Relaxed structures from a DFT study of TaCl5 adsorbed on α-cristobalite SiO2(101) with 4.9 F per nm²

They can include metastable forms and reference structures, such as a clean host or a free molecule. Learned potentials proposed many of the starting structures, and made any amorphous part.

A slab (Cl5F8H8O56Si32Ta), relaxed in r2SCAN+rVV10 with the first 40 atoms held:
110
Lattice="12.8567 0 0 -2.0524 12.6918 0 0 0 29" pbc="T T F"
H 7.08 2.814 5
H 3.353 5.987 5
H -0.375 9.16 5
H 8.755 12.333 5
H 1.73 0.184 5.474
H 10.859 3.357 5.474
H 7.132 6.53 5.474
H 3.405 9.703 5.474
O 5.86 1.102 6.332
O 2.133 4.275 6.332
O 11.262 7.448 6.332
O 7.535 10.621 6.332
Si 6.589 2.542 6.355
Si 2.862 5.715 6.355
Si -0.866 8.888 6.355
Si 8.264 12.061 6.355
Si 2.254 0.294 6.843
O 9.267 0.518 6.773
Si 11.383 3.467 6.843
O 5.539 3.691 6.773
Si 7.656 6.64 6.843
O 1.812 6.864 6.773
Si 3.929 9.813 6.843
O 10.941 10.037 6.773
O 0 2.816 6.898
O 9.129 5.989 6.898
O 5.402 9.162 6.898
O 1.675 12.335 6.898
Si 5.232 0.017 7.345
O 2.383 1.84 7.29
Si 1.505 3.19 7.345
O 11.512 5.013 7.29
Si 10.634 6.363 7.345
O 7.785 8.186 7.29
Si 6.907 9.536 7.345
O 4.058 11.358 7.29
O 7.806 2.577 7.414
O 4.078 5.75 7.414
O 0.351 8.923 7.414
O 9.48 12.096 7.414
Si 9.104 1.718 7.845
Si 5.377 4.89 7.845
Si 1.648 8.065 7.844
Si 10.778 11.237 7.845
O 10.407 2.673 7.866
O 6.678 5.849 7.866
O 2.954 9.017 7.865
O -0.775 12.192 7.865
O 5.261 0.649 8.832
O 1.533 3.817 8.835
O 10.668 6.994 8.833
O 6.942 10.166 8.834
O 8.901 1.12 9.328
O 5.181 4.291 9.329
O 1.44 7.471 9.328
O 10.575 10.643 9.33
Si 4.7 0.37 10.319
O 0.237 2.111 10.326
Si 0.984 3.545 10.328
O 9.369 5.274 10.299
Si 10.109 6.71 10.32
O 5.635 8.451 10.296
Si 6.383 9.889 10.32
O 1.901 11.628 10.299
O 3.654 1.522 10.737
O -0.057 4.705 10.74
O 9.06 7.866 10.729
O 5.334 11.038 10.735
Si 9.511 1.27 10.819
Si 5.789 4.431 10.821
Si 2.039 7.636 10.82
Si -1.676 10.794 10.822
O 10.981 0.609 10.886
O 7.265 3.791 10.895
O 3.512 6.972 10.878
O -0.206 10.132 10.893
O 9.662 2.824 11.231
O 5.917 5.996 11.224
O 2.202 9.189 11.221
O -1.528 12.347 11.238
Si 12.487 0.99 11.311
Si 8.777 4.162 11.303
Si 5.026 7.32 11.254
Si 1.302 10.519 11.301
O 5.914 0.398 11.382
O 2.202 3.583 11.384
O 11.311 6.742 11.393
O 7.583 9.904 11.395
O 8.523 0.498 11.828
Si 3.5 2.728 11.804
O 4.818 3.647 11.826
Si -0.231 5.907 11.805
O 1.053 6.874 11.831
Si 8.899 9.066 11.799
O 10.191 10.021 11.829
Si 5.168 12.247 11.796
F 5.095 7.93 12.736
F 12.517 1.552 12.778
F 8.837 4.736 12.764
F 1.342 11.1 12.76
F 3.288 2.139 13.238
F -0.428 5.319 13.242
F 8.701 8.472 13.233
F 4.964 11.657 13.232
Cl 3.357 5.706 14.065
Cl 6.484 6.027 14.694
Cl 2.91 8.824 14.657
Ta 4.637 7.353 15.121
Cl 6.044 9.154 15.374
Cl 4.224 6.854 17.255

A slab (Cl5F8H8O56Si32Ta), relaxed in r2SCAN+rVV10 with the first 40 atoms held:
110
Lattice="12.8567 0 0 -2.0524 12.6918 0 0 0 29" pbc="T T F"
H 7.08 2.814 5
H 3.353 5.987 5
H -0.375 9.16 5
H 8.755 12.333 5
H 1.73 0.184 5.474
H 10.859 3.357 5.474
H 7.132 6.53 5.474
H 3.405 9.703 5.474
O 5.86 1.102 6.332
O 2.133 4.275 6.332
O 11.262 7.448 6.332
O 7.535 10.621 6.332
Si 6.589 2.542 6.355
Si 2.862 5.715 6.355
Si -0.866 8.888 6.355
Si 8.264 12.061 6.355
Si 2.254 0.294 6.843
O 9.267 0.518 6.773
Si 11.383 3.467 6.843
O 5.539 3.691 6.773
Si 7.656 6.64 6.843
O 1.812 6.864 6.773
Si 3.929 9.813 6.843
O 10.941 10.037 6.773
O 0 2.816 6.898
O 9.129 5.989 6.898
O 5.402 9.162 6.898
O 1.675 12.335 6.898
Si 5.232 0.017 7.345
O 2.383 1.84 7.29
Si 1.505 3.19 7.345
O 11.512 5.013 7.29
Si 10.634 6.363 7.345
O 7.785 8.186 7.29
Si 6.907 9.536 7.345
O 4.058 11.358 7.29
O 7.806 2.577 7.414
O 4.078 5.75 7.414
O 0.351 8.923 7.414
O 9.48 12.096 7.414
Si 9.104 1.718 7.844
Si 5.378 4.892 7.846
Si 1.648 8.065 7.845
Si 10.778 11.238 7.845
O 10.407 2.672 7.866
O 6.68 5.849 7.864
O 2.953 9.018 7.866
O -0.774 12.192 7.865
O 5.268 0.643 8.833
O 1.531 3.818 8.834
O 10.667 6.995 8.832
O 6.934 10.17 8.832
O 8.897 1.116 9.325
O 5.196 4.297 9.334
O 1.436 7.472 9.329
O 10.575 10.644 9.33
Si 4.695 0.382 10.318
O 0.206 2.122 10.312
Si 0.959 3.551 10.318
O 9.341 5.298 10.302
Si 10.097 6.726 10.317
O 5.602 8.48 10.303
Si 6.364 9.904 10.318
O 1.886 11.646 10.319
O 3.658 1.557 10.698
O -0.076 4.72 10.72
O 9.059 7.894 10.716
O 5.333 11.077 10.725
Si 9.501 1.284 10.816
Si 5.782 4.476 10.832
Si 2.039 7.633 10.82
Si -1.684 10.806 10.824
O 10.965 0.612 10.901
O 3.505 6.966 10.892
O -0.215 10.142 10.908
O 7.249 3.816 10.954
O 9.659 2.842 11.203
O 5.914 6.036 11.223
O 2.19 9.19 11.226
O -1.534 12.363 11.229
Si 12.473 1 11.307
Si 8.774 4.179 11.314
Si 5.01 7.362 11.302
Si 1.296 10.522 11.311
O 5.897 0.419 11.393
O 2.166 3.582 11.389
O 11.299 6.755 11.392
O 7.57 9.926 11.389
O 8.504 0.538 11.836
Si 3.485 2.747 11.774
O 4.774 3.707 11.826
Si -0.244 5.915 11.794
O 1.049 6.87 11.834
Si 8.885 9.087 11.79
O 10.177 10.044 11.833
Si 5.159 12.273 11.796
F 12.518 1.567 12.772
F 8.901 4.737 12.777
F 5.041 7.953 12.758
F 1.347 11.084 12.778
F 3.3 2.128 13.203
F -0.436 5.315 13.228
F 8.687 8.485 13.223
F 4.961 11.679 13.232
Cl 3.388 5.207 14.537
Cl 6.431 2.558 14.567
Cl 6.563 5.792 14.589
Ta 5.176 4.196 15.536
Cl 3.767 2.598 16.425
Cl 5.764 4.884 17.605

A slab (Cl5F8H8O56Si32Ta), relaxed in r2SCAN+rVV10 with the first 40 atoms held:
110
Lattice="12.8567 0 0 -2.0524 12.6918 0 0 0 29" pbc="T T F"
H 7.08 2.814 5
H 3.353 5.987 5
H -0.375 9.16 5
H 8.755 12.333 5
H 1.73 0.184 5.474
H 10.859 3.357 5.474
H 7.132 6.53 5.474
H 3.405 9.703 5.474
O 5.86 1.102 6.332
O 2.133 4.275 6.332
O 11.262 7.448 6.332
O 7.535 10.621 6.332
Si 6.589 2.542 6.355
Si 2.862 5.715 6.355
Si -0.866 8.888 6.355
Si 8.264 12.061 6.355
Si 2.254 0.294 6.843
O 9.267 0.518 6.773
Si 11.383 3.467 6.843
O 5.539 3.691 6.773
Si 7.656 6.64 6.843
O 1.812 6.864 6.773
Si 3.929 9.813 6.843
O 10.941 10.037 6.773
O 0 2.816 6.898
O 9.129 5.989 6.898
O 5.402 9.162 6.898
O 1.675 12.335 6.898
Si 5.232 0.017 7.345
O 2.383 1.84 7.29
Si 1.505 3.19 7.345
O 11.512 5.013 7.29
Si 10.634 6.363 7.345
O 7.785 8.186 7.29
Si 6.907 9.536 7.345
O 4.058 11.358 7.29
O 7.806 2.577 7.414
O 4.078 5.75 7.414
O 0.351 8.923 7.414
O 9.48 12.096 7.414
Si 9.106 1.721 7.84
Si 5.376 4.891 7.847
Si 1.649 8.064 7.845
Si 10.778 11.237 7.846
O 10.409 2.675 7.866
O 6.68 5.847 7.865
O 2.953 9.02 7.866
O -0.774 12.192 7.865
O 5.258 0.646 8.834
O 1.541 3.82 8.833
O 10.662 6.986 8.836
O 6.927 10.168 8.836
O 8.911 1.125 9.323
O 5.179 4.296 9.333
O 1.451 7.465 9.329
O 10.574 10.641 9.33
Si 4.702 0.353 10.319
O 0.279 2.089 10.319
Si 1.002 3.534 10.326
O 9.392 5.253 10.323
Si 10.121 6.695 10.329
O 5.669 8.411 10.295
Si 6.391 9.854 10.325
O 1.914 11.607 10.303
O -0.053 4.679 10.745
Si 9.541 1.264 10.805
O 3.665 1.503 10.756
Si 5.797 4.431 10.824
Si 2.067 7.61 10.818
O 9.071 7.845 10.75
Si -1.665 10.779 10.819
O 5.317 10.973 10.78
O 11.014 0.612 10.858
O 7.269 3.775 10.875
O 3.538 6.95 10.879
O -0.196 10.111 10.871
O 2.21 9.163 11.237
O -1.508 12.329 11.244
Si 12.516 0.978 11.306
O 9.662 2.807 11.257
Si 8.772 4.145 11.317
O 5.935 5.98 11.258
Si 5.047 7.317 11.303
Si 1.308 10.492 11.296
O 5.929 0.373 11.37
O 2.22 3.58 11.382
O 11.341 6.741 11.383
O 7.606 9.904 11.382
O 8.568 0.438 11.781
Si 3.512 2.719 11.811
O 4.821 3.649 11.833
Si -0.214 5.891 11.801
O 1.089 6.832 11.831
Si 8.911 9.059 11.804
O 10.211 10.004 11.83
Si 5.192 12.241 11.762
F 12.536 1.545 12.77
F 8.8 4.726 12.775
F 5.079 7.916 12.756
F 1.337 11.068 12.758
F 3.289 2.146 13.249
F -0.422 5.312 13.241
F 8.702 8.485 13.245
F 4.999 11.7 13.254
Cl 6.973 2.001 14.171
Cl 9.43 0.082 14.961
Cl 2.852 12.531 15.315
Ta 7.181 0.11 15.535
Cl 5.305 10.575 16.085
Cl 7.29 1.067 17.547

A slab (Cl5F8H8O56Si32Ta), relaxed in r2SCAN+rVV10 with the first 40 atoms held:
110
Lattice="12.8567 0 0 -2.0524 12.6918 0 0 0 29" pbc="T T F"
H 7.08 2.814 5
H 3.353 5.987 5
H -0.375 9.16 5
H 8.755 12.333 5
H 1.73 0.184 5.474
H 10.859 3.357 5.474
H 7.132 6.53 5.474
H 3.405 9.703 5.474
O 5.86 1.102 6.332
O 2.133 4.275 6.332
O 11.262 7.448 6.332
O 7.535 10.621 6.332
Si 6.589 2.542 6.355
Si 2.862 5.715 6.355
Si -0.866 8.888 6.355
Si 8.264 12.061 6.355
Si 2.254 0.294 6.843
O 9.267 0.518 6.773
Si 11.383 3.467 6.843
O 5.539 3.691 6.773
Si 7.656 6.64 6.843
O 1.812 6.864 6.773
Si 3.929 9.813 6.843
O 10.941 10.037 6.773
O 0 2.816 6.898
O 9.129 5.989 6.898
O 5.402 9.162 6.898
O 1.675 12.335 6.898
Si 5.232 0.017 7.345
O 2.383 1.84 7.29
Si 1.505 3.19 7.345
O 11.512 5.013 7.29
Si 10.634 6.363 7.345
O 7.785 8.186 7.29
Si 6.907 9.536 7.345
O 4.058 11.358 7.29
O 7.806 2.577 7.414
O 4.078 5.75 7.414
O 0.351 8.923 7.414
O 9.48 12.096 7.414
Si 9.104 1.718 7.845
Si 5.376 4.891 7.845
Si 1.649 8.065 7.845
Si 10.778 11.237 7.845
O 10.408 2.673 7.866
O 6.68 5.846 7.865
O 2.953 9.019 7.865
O -0.775 12.192 7.865
O 5.26 0.643 8.835
O 1.532 3.816 8.835
O 10.666 6.991 8.834
O 6.942 10.171 8.831
O 8.899 1.122 9.329
O 5.176 4.296 9.33
O 1.445 7.473 9.329
O 10.577 10.641 9.33
Si 4.7 0.363 10.322
O 0.235 2.103 10.32
Si 0.981 3.537 10.326
O 9.373 5.266 10.303
Si 10.109 6.706 10.32
O 5.64 8.438 10.274
Si 6.377 9.876 10.312
O 1.9 11.621 10.311
O 3.655 1.517 10.736
O -0.062 4.695 10.741
O 9.057 7.857 10.732
O 5.327 11.027 10.73
Si 9.507 1.266 10.82
Si 5.783 4.442 10.822
Si 2.051 7.626 10.821
Si -1.678 10.789 10.824
O 10.978 0.608 10.888
O 7.258 3.791 10.89
O 3.522 6.967 10.884
O -0.208 10.128 10.901
O 9.651 2.818 11.243
O 5.919 5.998 11.236
O 2.2 9.179 11.24
O -1.534 12.342 11.243
Si 12.485 0.987 11.309
Si 8.767 4.159 11.303
Si 5.034 7.337 11.283
Si 1.302 10.509 11.309
O 5.913 0.39 11.386
O 2.197 3.572 11.384
O 11.314 6.741 11.39
O 7.581 9.904 11.385
O 8.522 0.486 11.826
Si 3.5 2.724 11.802
O 4.814 3.648 11.827
Si -0.23 5.902 11.801
O 1.058 6.862 11.827
Si 8.892 9.063 11.793
O 10.189 10.013 11.828
Si 5.167 12.234 11.792
F 5.105 7.952 12.733
F 12.517 1.554 12.775
F 8.817 4.737 12.765
F 1.346 11.081 12.773
F 3.294 2.127 13.235
F -0.431 5.319 13.24
F 8.687 8.476 13.232
F 4.966 11.645 13.23
Cl 3.133 5.503 14.065
Cl 6.306 5.619 14.687
Cl 3.474 8.397 15.465
Ta 4.46 6.376 15.779
Cl 3.502 4.981 17.269
Cl 5.822 7.297 17.403
